When Si3N4 (P63/m) is measured, a = 7.607, c = 2.91 Å (β, ceramic, sintered with BeO addition, X-ray diffraction) and the density is 3200 kg/m³ (β).
Q: What does DFT-PBE give for beta-Si3N4 (P63/m before relaxation)?
A: The a-axis lattice constant is 7.662 Å, the cell length c is 2.925 Å, the theoretical density is 3.133 g/cm³, the mean nearest-neighbour distance is 1.745 Å and the minimum distance from Si to any other atom is 1.742 Å.

Q: What does DFT-PBE give for Ni5IrFe2 [I4/mmm] (under an applied pressure of 8 GPa)?
A: The a-axis lattice constant is 5.016 Å, the cell length c is 7.189 Å, the theoretical density is 10.97 g/cm³ and the mean nearest-neighbour distance is 2.508 Å.

Task: estimate the rev-vdW-DF2 result for CdGeSb2Se5 [P3m1] (biaxial ε_∥ = -1%, (0001) plane).
Answer: a-axis lattice constant 4.020 Å, cell length c 16.11 Å, theoretical density 6.067 g/cm³, mean nearest-neighbour distance 2.810 Å, shortest center-to-vertex distance in the Cd coordination polyhedron 2.825 Å and longest Cd bond length in the first coordination shell 2.840 Å

Q: What does DFT-PBEsol give for Sn2PbC3 [P3m1] (-1% uniaxial strain parallel to [0001])?
A: The a-axis lattice constant is 3.612 Å, the cell length c is 8.755 Å, the theoretical density is 8.069 g/cm³, the mean nearest-neighbour distance is 2.179 Å, the shortest center-to-vertex distance in the Pb coordination polyhedron is 2.232 Å and the longest Pb bond length in the first coordination shell is 2.270 Å.

Task: estimate the DFT-PBE result for Fe6NdSi6 [P6/mmm].
Answer: a-axis lattice constant 4.973 Å and cell length c 7.907 Å

Task: estimate the DFT-PBEsol result for Cu6Au [R-3m] (-1.5% uniaxial strain parallel to [0001]).
Answer: a-axis lattice constant 2.645 Å, cell length c 42.74 Å, theoretical density 11.12 g/cm³, mean nearest-neighbour distance 2.501 Å, shortest center-to-vertex distance in the Au coordination polyhedron 2.645 Å and longest Au bond length in the first coordination shell 2.709 Å

When unstrained LiBGeO4 (I-4) is measured, a = 4.501, c = 6.898 Å.
Task: estimate the DFT-PBEsol result for LiBGeO4 [I-4] (biaxial ε_∥ = +1.2%, (001) plane).
Answer: a-axis lattice constant 4.564 Å, cell length c 6.818 Å, theoretical density 3.610 g/cm³, mean nearest-neighbour distance 1.594 Å, shortest center-to-vertex distance in the O coordination polyhedron 1.476 Å and longest O bond length in the first coordination shell 1.476 Å

Q: What does DFT-PBE give for BiGaO4 [P3121] (biaxial ε_∥ = +3%, (0001) plane)?
A: The a-axis lattice constant is 5.458 Å, the cell length c is 12.37 Å, the theoretical density is 5.350 g/cm³, the mean nearest-neighbour distance is 1.893 Å, the shortest center-to-vertex distance in the Bi coordination polyhedron is 2.026 Å and the longest Bi bond length in the first coordination shell is 2.039 Å.

Q: What does DFT (r2SCAN) give for Zn4S3Se [Pm] (+1.5% uniaxial strain parallel to [001])?
A: The a-axis lattice constant is 6.305 Å, the b lattice parameter is 3.832 Å, the cell length c is 6.774 Å, the theoretical density is 4.430 g/cm³, the mean nearest-neighbour distance is 2.349 Å and the shortest center-to-vertex distance in the S coordination polyhedron is 2.327 Å.

Q: What does r²SCAN+rVV10 give for AgSb2AlTe5 [P3m1]?
A: The a-axis lattice constant is 4.196 Å, the cell length c is 17.03 Å, the theoretical density is 6.501 g/cm³ and the mean nearest-neighbour distance is 2.924 Å.

Q: What does DFT (LDA) give for TiSi4C5 [R3m] (under an applied pressure of 4 GPa)?
A: The a-axis lattice constant is 3.079 Å, the cell length c is 38.25 Å, the theoretical density is 3.494 g/cm³, the mean nearest-neighbour distance is 1.878 Å, the shortest center-to-vertex distance in the Ti coordination polyhedron is 1.953 Å and the longest Ti bond length in the first coordination shell is 2.036 Å.

Q: What does r²SCAN+rVV10 give for GaBN2 [Pmm2] (under an applied pressure of 3 GPa)?
A: The a-axis lattice constant is 2.764 Å, the b lattice parameter is 5.991 Å, the cell length c is 5.053 Å, the theoretical density is 4.308 g/cm³, the mean nearest-neighbour distance is 1.537 Å and the shortest center-to-vertex distance in the N coordination polyhedron is 1.399 Å.

Q: What does DFT-PBEsol give for CuCrO2 [C2/m]?
A: The a-axis lattice constant is 4.931 Å, the b lattice parameter is 2.958 Å, the cell length c is 5.962 Å, the theoretical density is 5.835 g/cm³, the mean nearest-neighbour distance is 1.872 Å and the lattice angle β of the conventional cell is 105.1 deg.

Task: estimate the DFT-PBEsol result for Sr2TiSnO6 [P4/mmm] (at 9 GPa).
Answer: a-axis lattice constant 5.535 Å, cell length c 3.929 Å, theoretical density 6.039 g/cm³, mean nearest-neighbour distance 2.097 Å, shortest center-to-vertex distance in the Sn coordination polyhedron 1.965 Å and longest Sn bond length in the first coordination shell 2.007 Å

Q: What does PBE+D3(BJ) give for Pt2SnSe6 [P-3m1] (+2% uniaxial strain parallel to [0001])?
A: The a-axis lattice constant is 3.784 Å, the cell length c is 15.92 Å, the theoretical density is 8.264 g/cm³, the mean nearest-neighbour distance is 2.593 Å, the shortest center-to-vertex distance in the Pt coordination polyhedron is 2.525 Å and the longest Pt bond length in the first coordination shell is 2.535 Å.

In experiments on unstrained GaSb (cubic, F-43m), the density is 5.61 g/cm³. In experiments on unstrained GaSb (zincblende, F-43m), a = 6.12 Å (293 K).
Task: estimate the DFT (LDA) result for GaSb-I (-3% uniaxial strain parallel to [111]).
Answer: a-axis lattice constant 6.014 Å, theoretical density 5.854 g/cm³, mean nearest-neighbour distance 2.582 Å, shortest center-to-vertex distance in the Sb coordination polyhedron 2.582 Å, longest Sb bond length in the first coordination shell 2.612 Å and average lateral strain 0.719 %

Q: What does DFT (r2SCAN) give for TiLaNO2 [Pmma] (under an applied pressure of 10 GPa)?
A: The a-axis lattice constant is 5.532 Å, the b lattice parameter is 3.808 Å, the cell length c is 5.579 Å, the theoretical density is 6.578 g/cm³, the mean nearest-neighbour distance is 2.060 Å and the shortest center-to-vertex distance in the O coordination polyhedron is 1.922 Å.

Q: What does DFT-PBEsol give for Al2In2Ba [Imm2] (biaxial ε_∥ = +1.2%, (001) plane)?
A: The a-axis lattice constant is 4.781 Å, the b lattice parameter is 4.793 Å, the cell length c is 11.45 Å, the theoretical density is 5.328 g/cm³, the mean nearest-neighbour distance is 2.918 Å and the shortest center-to-vertex distance in the Al coordination polyhedron is 2.705 Å.

Task: estimate the DFT-PBEsol result for TaNbS5 [I4mm] (at 3 GPa).
Answer: a-axis lattice constant 6.432 Å, cell length c 10.72 Å, theoretical density 3.250 g/cm³, mean nearest-neighbour distance 2.278 Å, shortest center-to-vertex distance in the S coordination polyhedron 2.223 Å and longest S bond length in the first coordination shell 2.321 Å

Task: estimate the DFT-PBEsol result for ZnMgAsF [P3m1] (under an applied pressure of 4 GPa).
Answer: a-axis lattice constant 4.414 Å, cell length c 4.462 Å, theoretical density 4.050 g/cm³, mean nearest-neighbour distance 2.156 Å, shortest center-to-vertex distance in the F coordination polyhedron 2.084 Å and longest F bond length in the first coordination shell 2.084 Å

Q: What does DFT-PBE give for Al3V3N8 [R-3m] (-4.5% biaxial strain in the (0001) plane)?
A: The a-axis lattice constant is 5.554 Å, the cell length c is 14.65 Å, the theoretical density is 4.403 g/cm³, the mean nearest-neighbour distance is 1.848 Å, the shortest center-to-vertex distance in the N coordination polyhedron is 1.802 Å and the longest N bond length in the first coordination shell is 2.007 Å.

Q: What does PBE+D3(BJ) give for ZrHfCl8 [P-1] (biaxial ε_∥ = -2.4%, (100) plane)?
A: The a-axis lattice constant is 6.457 Å, the b lattice parameter is 7.219 Å, the cell length c is 11.68 Å, the theoretical density is 3.420 g/cm³, the mean nearest-neighbour distance is 2.385 Å and the shortest center-to-vertex distance in the Cl coordination polyhedron is 2.308 Å.

Task: estimate the DFT-PBE result for Ga5N2P2As [R3m] (-1% uniaxial strain along [0001]).
Answer: a-axis lattice constant 3.678 Å, cell length c 44.97 Å, theoretical density 4.856 g/cm³, mean nearest-neighbour distance 2.148 Å, shortest center-to-vertex distance in the Ga coordination polyhedron 1.945 Å and longest Ga bond length in the first coordination shell 2.448 Å

Q: What does DFT (r2SCAN) give for Ti2Zr3Si3 [P63/mcm]?
A: The a-axis lattice constant is 7.793 Å, the cell length c is 5.329 Å, the theoretical density is 5.376 g/cm³ and the mean nearest-neighbour distance is 2.703 Å.

Task: estimate the PBE+U result for FeKRbO2 [P212121].
Answer: a-axis lattice constant 5.495 Å, b lattice parameter 7.027 Å and cell length c 12.76 Å

Task: estimate the PBE+D3(BJ) result for BiSbSeTe2 [C2/m].
Answer: a-axis lattice constant 19.85 Å, b lattice parameter 4.242 Å, cell length c 7.360 Å, theoretical density 7.180 g/cm³, mean nearest-neighbour distance 3.003 Å and lattice angle β of the conventional cell 97.04 deg

Q: What does DFT-PBEsol give for SnSi3O8 [C2/m] (+2% biaxial strain in the (010) plane)?
A: The a-axis lattice constant is 8.748 Å, the b lattice parameter is 5.620 Å, the cell length c is 4.446 Å, the theoretical density is 5.031 g/cm³, the mean nearest-neighbour distance is 1.805 Å and the shortest center-to-vertex distance in the O coordination polyhedron is 1.764 Å.

Q: What does DFT (r2SCAN) give for NbTaC [P-3m1]?
A: The a-axis lattice constant is 3.123 Å, the cell length c is 9.926 Å, the theoretical density is 11.32 g/cm³ and the mean nearest-neighbour distance is 2.194 Å.

Task: estimate the DFT-PBEsol result for NiRuSi2 [P21] (-2% uniaxial strain parallel to [001]).
Answer: a-axis lattice constant 4.584 Å, b lattice parameter 4.638 Å, cell length c 4.469 Å, theoretical density 7.548 g/cm³, mean nearest-neighbour distance 2.354 Å and shortest center-to-vertex distance in the Ru coordination polyhedron 2.373 Å

Q: What does DFT-PBE give for PbSrF4 [R-3m] (biaxial ε_∥ = -1%, (0001) plane)?
A: The a-axis lattice constant is 4.155 Å, the cell length c is 20.73 Å, the theoretical density is 5.961 g/cm³, the mean nearest-neighbour distance is 2.547 Å, the shortest center-to-vertex distance in the Sr coordination polyhedron is 2.542 Å and the longest Sr bond length in the first coordination shell is 2.545 Å.

Task: estimate the DFT-PBE result for Ge5Si3 [Cm].
Answer: a-axis lattice constant 27.16 Å, b lattice parameter 3.983 Å, cell length c 6.883 Å, theoretical density 4.126 g/cm³, mean nearest-neighbour distance 2.425 Å and lattice angle β of the conventional cell 104.7 deg

Q: What does DFT-PBE give for ZnSn2GeO4 [Cm]?
A: The a-axis lattice constant is 5.494 Å, the b lattice parameter is 5.462 Å, the cell length c is 9.430 Å, the theoretical density is 5.334 g/cm³, the mean nearest-neighbour distance is 2.058 Å and the lattice angle β of the conventional cell is 104.8 deg.